Calculations on an O atom (bonded to 2 In and 1 Ga; 3.41 Å from the defect) at interstitial H (charge -1; as a hydroxyl; nearest metals Ga at 2.4 Å, In at 2.5 Å, Zn at 2.5 Å, In at 2.8 Å and In at 2.8 Å) in InGaZnO₄ (amorphous, quench rate = 270 K/ps) with r2SCAN (remark: not checked against measurements; a learned potential made the glass; metals trap two of the electrons, and in HSE06 such forms are almost never as stable as charge +1; includes a lasting rearrangement of the glass; without the cell's charged background, about 0.2 eV higher per unit of positive charge; with the core hole its sign may differ) yield an initial-state contribution to the O 1s binding energy shift from the average over O atoms in the defect-free film of -0.32 eV and a defect-induced initial-state shift in the O 1s binding energy of the same atom of -0.78 eV.